First-principles data

When an O vacancy holding one H (charge 0; as H on metal; the missing O was bonded to 1 In, 1 Ga and 2 Zn; nearest metals Zn at 1.7 Å, Zn at 1.9 Å, Ga at 2.2 Å, In at 2.4 Å and Ga at 3.5 Å) in amorphous In-Ga-Zn oxide (In:Ga:Zn = 1:4:1) is calculated with HSE06 on r2SCAN geometries (remark: not checked against measurements; a learned potential made the glass; this form is never the stable one in HSE06), the root-mean-square width of the entire electron spin resonance spectrum arising from indium, gallium and hydrogen hyperfine interactions is 72.7 mT, the second-moment width √M2 of the full In, Ga and H ESR hyperfine envelope omitting the nucleus with the largest share of M2 is 12.1 mT and the PR_spin (fraction of cell, ≈170 atoms) is 0.037.
We ran LAK on r2SCAN geometries on a Ga atom (neighbours O at 1.85, 1.86, 1.86 and 1.89 Å; nearest metal In at 2.98 Å; 3.29 Å from the defect) at an O vacancy (charge +2; the missing O was bonded to 3 In and 1 Zn; nearest metals In at 1.8 Å, Zn at 2.2 Å, In at 2.4 Å, In at 2.6 Å and Zn at 3.3 Å) in amorphous InGaZnO4 generated with a cooling rate of 270 K/ps (remark: such values missed their lab check; a learned potential made the glass; includes a lasting rearrangement of the glass) and found that its ⁷¹Ga C_Q is 23.3 MHz and its η (EFG) is 0.68.
When the precursor complex in the gas-phase ligand metathesis of TaF5 with SiH(CH3)3 giving TaHF4 and SiF(CH3)3 (S = 0) is calculated with PW6B95-D3(BJ)//ωB97X-D3(BJ) (remark: not checked against measurements), the H_rel (298 K, separated reactants as zero) is -46.7 kJ/mol.
We ran DLPNO-CCSD(T)/CBS//B3LYP-D4 plus ωB97M-V/SMD solvation on the aqueous cleavage of the Si-O bond of SiF2-O in the ring SiF2O(SiH2O) (a cluster model of strained SiO2) by acid hydrolysis with H3O⁺ (associative attack at 1 molar etchant, with 3 more water molecules included explicitly) (remark: this method missed its lab check; in ωB97M-V/SMD it lies below a neighboring minimum, so is no barrier from that side; probably too high, as the hydronium must stay beside the bond) and found that its Gibbs free energy ΔG at 25 °C of the second transition state, involving cleavage of the Si–O bond and 2 hydrogen transfers, referenced to infinitely separated reactants is 4.6 kJ/mol.
We ran r2SCAN ΔSCF on r2SCAN+rVV10 geometries on an O atom (in Cl3MoO; bonded to Mo) of the adsorbed product of the step O-H* + MoOCl4 → O-MoOCl3* + HCl on hydroxylated α-Al2O3(0001) surface with 15.3 bridging OH groups per nm² (adsorbed at an areal density of 0.73/nm²) (remark: its lab check passed, but had no case like this; the product may have lower forms; less sure, as electrons probably drifted into a level that the hole pulls down) and found that its O 1s core ionization energy (relative to the vacuum level of the surface with no adsorbate, calibrated using one experimental peak) is 535.07 eV, its O 1s chemical shift referenced to the substrate's own O 1s line is 0.83 eV and its final-state (screening) contribution to the O 1s binding energy shift from the substrate line is -1.38 eV.
We ran r2SCAN + T-matrix and Boltzmann transport on Te on Sb's site in zinc-blende GaSb (F-43m) (charge +1, no free-carrier scattering, 1e20 defects/cm³) (remark: this method missed its lab check on dopants that give free carriers) and found that its ⟨τph-def⁻¹⟩ at 0.5 THz (mass difference only) is 0.00013 ns⁻¹, its ⟨τph-def⁻¹⟩ at 1 THz (mass difference only) is 0.0031 ns⁻¹, its ⟨τph-def⁻¹⟩ at 1.5 THz (mass difference only) is 0.049 ns⁻¹, its ⟨τph-def⁻¹⟩ at 2 THz (mass difference only) is 0.11 ns⁻¹ and its ⟨τph-def⁻¹⟩ at 3 THz (mass difference only) is 0.029 ns⁻¹.
We ran DFT (r2SCAN) on an In atom (bonded to 6 O; to 5 O without the defect; 3.72 Å from the defect) at an O vacancy (charge +2; the missing O was bonded to 2 In and 1 Ga; nearest metals Ga at 2.5 Å, In at 2.5 Å, In at 2.6 Å, Ga at 2.7 Å and In at 3.4 Å) in amorphous ternary oxide containing indium and gallium in a mole ratio of 1 to 1 (remark: not checked against measurements; a learned potential made the glass; without the cell's charged background, about 0.2 eV higher per unit of positive charge; with the core hole its sign may differ) and found that its initial-state indium 1s core-electron binding energy minus its mean value in the film without defects is 0.32 eV and its initial-state ΔBE(In 1s) vs. the same atom without the defect is -0.24 eV.
We ran r2SCAN+rVV10 on wurtzite Ga0.75Sc0.25N with Lu on 8.33% of the cation sites (stress-free, one quasi-random Ga32Sc12Lu4N48 cell, uniform polarization reversal through the layered hexagonal structure) and found that its mean anion travel with respect to the cation sublattice is 1.172 angstrom and its Z* of an anion averaged over its travel is -3.02 e.
We ran HSE06 + Boltzmann transport with a constant mean free path on Li2PtGa (F-43m) (r2SCAN-relaxed structure) (remark: the same calculation in r2SCAN missed its lab check; the mean Hall coefficient's sign depends on the scattering that is assumed) and found that its ordinary RH at 295 K (low-field limit, negative if electron-like) is -0.207 ×10⁻¹⁰ m³/C.
We ran scalar-relativistic MP2 on an isolated system of one neutral strontium atom and one neutral antimony atom (lowest-energy state found, with respect to the isolated atoms) (remark: not checked against measurements; less sure, as one determinant describes the pair poorly) and found that its pair interaction energy at an interatomic distance of 2.8 Å is -0.219 eV.
We ran a collision-limit estimate on PBE0-D3(BJ) on the gas-phase reaction W(NtBu)2(NEtMe)2 → W(NtBu)2(NEtMe) + NEtMe (remark: not checked against measurements) and found that its log₁₀ of the upper-bound high-pressure-limit rate coefficient in s⁻¹ at 200 °C is -17.1, its log₁₀ of the upper-bound high-pressure-limit rate coefficient in s⁻¹ at 300 °C is -10.4 and its log₁₀ of the upper-bound high-pressure-limit rate coefficient in s⁻¹ at 400 °C is -5.8.
When an O atom (bonded to C, and to Si of the surface; accepting an H bond from O) of intact adsorbed hexafluoroacetylacetone (enol) on (111)-oriented CoSi2 with a bare surface ending in the atomic planes Si, Co, Si (adsorbed at an areal density of 0.91/nm²) is calculated with r2SCAN ΔSCF on r2SCAN+rVV10 geometries (remark: not checked against measurements), the core-level O 1s binding-energy shift (relative to O bonded to C in gaseous Hhfac, after adding the adsorbate-free surface's work function) is -2.19 eV, the initial-state part of the O 1s shift (relative to O bonded to C in gaseous Hhfac, after adding the adsorbate-free surface's work function) is 0.28 eV and the final-state (screening) part of the O 1s shift (relative to O bonded to C in gaseous Hhfac, after adding the adsorbate-free surface's work function) is -2.47 eV.